Simulation summary

otherwise hydrogen-covered GaN(0001) surface, reaction Zn(C2H5)2(g) + NH2* → NH(ZnC2H5)* + C2H6(g) (exchange with a surface group; the two bonds swap partners) at a surface Ga atom, H coverage of 3/4 monolayer, adjacent Ga-H group, surface supercell of 1.05 nm² / r2SCAN+rVV10 (remark: the surface rearranged as it relaxed) / length of the new Zn-N bond in the product 1.83 Å